When Ca4SnTe5 (space group P4/nmm) is calculated with r²SCAN+rVV10, the K0 is 43 GPa.
We ran r²SCAN+D4 on Pt4AsTe2(0001) (space group R3m, #160) and found that its surface formation energy is 0.24 J/m².
When NdLuSc2O6 (space group Pmn21, #31) is calculated with DFT (r2SCAN), the elastic shear modulus is 88 GPa and the E-modulus is 228 GPa.
We ran Boltzmann equation in r²SCAN on LiVS2 (space group R3m) (temperature: 300) (remark: without scattering by spins) and found that its average κL at 300 K (BTE, r2SCAN) is 10.43 W/m-K, its smallest principal value of the lattice thermal conductivity tensor at 300 K calculated with the r²SCAN functional is 2.58 W/m-K and its r2SCAN anisotropy ratio (max/min) of the lattice thermal conductivity κL at 300 K is 5.6.
When α-NaAlO2 is calculated with DFT (r2SCAN), the mass per unit volume is 3.64 g cm⁻³, the energy relative to competing phases is 25 meV atom⁻¹ and the cohesive energy of the solid is 5.38 eV per atom. Measurements on it find a density of 3.61 g/cm³ (α-NaFeO2 type, high-pressure form, synthesised at 110 kbar and 900 C).
When ScAsSe (space group P4/nmm) is calculated with DFT (r2SCAN), the mass per unit volume is 5.62 g cm⁻³, the energy relative to competing phases is 62 meV atom⁻¹, the cohesive energy of the solid is 4.52 eV per atom and the DOS(EF) is 0.13 per eV per atom.
When HgZn2Se3 (space group Imm2, #44) is calculated with hybrid DFT (HSE06), the calculated E_gap is 1.31 eV.
We ran DFT (r2SCAN) on VRuIr6 (space group Fm-3m, #225) and found that its maximum atomic magnetic moment μ_max is 0.68 μ_B, its saturation magnetic polarisation Js is 0.06 T, its abs(P(EF)) is 1 % and its energy by which FM order is favored over the best competing order is 20 meV per magnetic atom.